First-principles data

Within PET-OMat-S (machine-learned potential), monoclinic ordered NbAs<sub>0.25</sub>P<sub>0.75</sub> (C2) ((001) biaxial strain, ε<sub>∥</sub> = +2.4%, ε<sub>⊥</sub> = 0) is found to have an energy difference ΔE with respect to the unstrained lattice of 24.27 meV atom⁻¹ and an average of the two in-plane principal stresses (tension taken as positive) of 9.159 GPa. rhombohedral La<sub>2</sub>NP (R-3m) ((0001)-plane biaxial strain: -3%) was studied in vdW-DF2, where its energy difference ΔE with respect to the unstrained lattice equals 23.57 meV atom⁻¹ and its average of the two in-plane principal stresses (tension taken as positive) equals -5.188 GPa. tetragonal perovskite NbKO<sub>3</sub> ((001)-plane biaxial strain: +2.25%) was studied in PBE, where its energy difference ΔE with respect to the unstrained lattice equals 12.29 meV atom⁻¹ and its average of the two in-plane principal stresses (tension taken as positive) equals 6.562 GPa. alpha-NiS (P63/mmc) (-1.2% biaxial strain in the (11-20) plane) was studied in PET-OMat-S (machine-learned potential), where its energy difference ΔE with respect to the unstrained lattice equals 1.517 meV atom⁻¹ and its average of the two in-plane principal stresses (tension taken as positive) equals -1.665 GPa.